First-principles data

BaSr2Fe2O6 (#139) was studied in PET-OMat-S (machine-learned potential) (remark: not the ground state), where its bulk modulus equals 101 GPa.
Mn2Rh3Ge (#65) was studied in PET-OMat-S (machine-learned potential), where its bulk modulus equals 167 GPa.
Bi7SbP6Se2 (#8) was studied in PET-OMat-S (machine-learned potential), where its bulk modulus equals 39 GPa.
Ba2SrSb2 (#164) was studied in DFT (PBEsol), where its bulk modulus equals 29 GPa.